Simulation summary

CaLaBiTe in R3m
functional: HSE06 + spin-orbit coupling
intrinsic Seebeck coefficient at 300 K: -120 uV/K
intrinsic Seebeck coefficient at 600 K: -103 uV/K
intrinsic Seebeck coefficient at 900 K: -94 uV/K

C$_2$H$_3$InO$_5$ in I$\bar{4}$2d
functional: r2SCAN meta-GGA
Kurtz–Perry effective second-harmonic generation coefficient d$_{KP}$: 0.09 pm/V
maximum SHG coefficient d for parallel pump and harmonic polarizations: 0.12 pm/V
Miller's delta: 0.020 pm/V